beta-Si3N4, substitutional iridium on the silicon site, charge 0, spin 1/2, about Cs symmetry, nucleus: N with 3 Si at 1.72 Å, 4.41 Å from the atom with the most spin; HSE06; a_iso(¹⁴N) 3.74 MHz; dipolar hyperfine coupling T of ¹⁴N (A∥ = A_iso + 2T) 0.83 MHz; ¹⁴N quadrupole coupling constant e²qQ/h -2.23 MHz; electric field gradient asymmetry parameter 0.22; spin density integrated over the atom's Voronoi cell 0.015 electrons; net s-electron spin within the atom's projector augmented-wave sphere 0.001 electrons
aluminum nitride (AlN), germanium–germanium complex (Ge(Al)–Ge(Al)), charge +1, spin 1/2, about Cs symmetry, nucleus: N with 3 Al at 1.87 to 1.91 Å and 1 Ge at 1.96 Å, 1.96 Å from the atom with the most spin; HSE06 (remark: this charge is never the stable one); a_iso(¹⁴N) 63.0 MHz; dipolar hyperfine coupling T of ¹⁴N (A∥ = A_iso + 2T) 5.96 MHz; ¹⁴N quadrupole coupling constant e²qQ/h 1.51 MHz; electric field gradient asymmetry parameter 0.09; spin density integrated over the atom's Voronoi cell 0.131 electrons; net s-electron spin within the atom's projector augmented-wave sphere 0.021 electrons
hafnium zirconium oxide (HfZrO4) [Pc], nitrogen–strontium complex (N(O)–Sr(Hf)), polar orthorhombic phase, Hf and Zr in alternate (001) planes, charge +2, spin 1/2, on the O site with 2 Hf and 1 Zr at a mean 2.11 Å, about C1 symmetry, nucleus: N with 2 O at 1.32 to 1.35 Å, 1 Zr at 2.23 Å, 1 Sr at 2.53 Å and 1 Hf at 2.65 Å, part of the defect and with the most spin; HSE06; a_iso(¹⁴N) 35.5 MHz; dipolar hyperfine coupling T of ¹⁴N (A∥ = A_iso + 2T) 35.3 MHz; ¹⁴N quadrupole coupling constant e²qQ/h 4.82 MHz; electric field gradient asymmetry parameter 0.30; spin density integrated over the atom's Voronoi cell 0.571 electrons; net s-electron spin within the atom's projector augmented-wave sphere 0.019 electrons
gallium nitride (GaN), aluminum–fluorine complex (Al(Ga)–F(N)), charge +1, spin 1/2, about Cs symmetry, nucleus: N with 4 Ga at 1.94 to 1.95 Å, 1.94 Å from the atom with the most spin, mean of 2 alike; r2SCAN on HSE06 geometries (remark: this charge is never the stable one; in a test radical the isotropic part was over 25% off the all-electron value); a_iso(¹⁴N) 20.5 MHz; dipolar hyperfine coupling T of ¹⁴N (A∥ = A_iso + 2T) 2.38 MHz
Si2N2O [Cmc21], Bi on Si's site, charge 0, spin 1/2, about C1 symmetry, nucleus: N with 2 Si at 1.68 Å and 1 Bi at 2.11 Å, 3.95 Å from the atom with the most spin; DD-PBE0 on HSE06 geometries; a_iso(¹⁴N) 45.1 MHz; dipolar hyperfine coupling T of ¹⁴N (A∥ = A_iso + 2T) 12.8 MHz; ¹⁴N quadrupole coupling constant e²qQ/h -2.59 MHz; spin density integrated over the atom's Voronoi cell 0.233 electrons
corundum (Al2O3), nitrogen–zinc complex (N(O)–Zn(Al)), charge +1, spin 1/2, about C1 symmetry, nucleus: N with 1 O at 1.42 Å, 2 Al at 1.94 to 2.03 Å and 1 Zn at 2.22 Å, part of the defect and with the most spin; r2SCAN on HSE06 geometries (remark: this charge is never the stable one; in a test radical the isotropic part was over 25% off the all-electron value); a_iso(¹⁴N) 51.4 MHz; dipolar hyperfine coupling T of ¹⁴N (A∥ = A_iso + 2T) 38.3 MHz
BN [F-43m], substitutional vanadium on the boron site, charge 0, spin 1, about Td symmetry, nucleus: N with 3 B at 1.52 Å and 1 V at 1.83 Å, 1.83 Å from the atom with the most spin, mean of 4 alike; HSE06; a_iso(¹⁴N) -3.63 MHz; dipolar hyperfine coupling T of ¹⁴N (A∥ = A_iso + 2T) -0.31 MHz; ¹⁴N quadrupole coupling constant e²qQ/h -2.22 MHz; electric field gradient asymmetry parameter 0.00; spin density integrated over the atom's Voronoi cell 0.016 electrons; net s-electron spin within the atom's projector augmented-wave sphere -0.003 electrons
zircon-type ZrSiO4, lanthanum–nitrogen complex (La(Zr)–N(O)), charge +1, spin 1/2, about C1 symmetry, nucleus: N with 1 O at 1.37 Å, 1 Si at 1.81 Å, 1 Zr at 2.26 Å and 1 La at 2.64 Å, part of the defect and with the most spin; r2SCAN on HSE06 geometries (remark: a lower, rearranged state exists; in a test radical the isotropic part was over 25% off the all-electron value); a_iso(¹⁴N) 57.6 MHz; dipolar hyperfine coupling T of ¹⁴N (A∥ = A_iso + 2T) 36.3 MHz
cubic Y2O3, fluorine–nitrogen complex (F(O)–N(O)), charge +1, spin 1/2, about C1 symmetry, nucleus: N with 4 Y at 2.31 to 2.48 Å, part of the defect and with the most spin; PBEsol on HSE06 geometries; a_iso(¹⁴N) 12.7 MHz; dipolar hyperfine coupling T of ¹⁴N (A∥ = A_iso + 2T) 32.0 MHz; ¹⁴N quadrupole coupling constant e²qQ/h 5.86 MHz; spin density integrated over the atom's Voronoi cell 0.777 electrons
Ge, nitrogen–silicon complex (N(Ge)–Si(Ge)), at the measured lattice, charge 0, spin 1/2, about Cs symmetry, nucleus: N with 1 Si at 1.80 Å and 2 Ge at 1.99 to 2.00 Å, part of the defect, 3.02 Å from the atom with the most spin; PBEsol on HSE06 geometries; a_iso(¹⁴N) 40.2 MHz; dipolar hyperfine coupling T of ¹⁴N (A∥ = A_iso + 2T) 1.83 MHz; ¹⁴N quadrupole coupling constant e²qQ/h -3.22 MHz; spin density integrated over the atom's Voronoi cell 0.069 electrons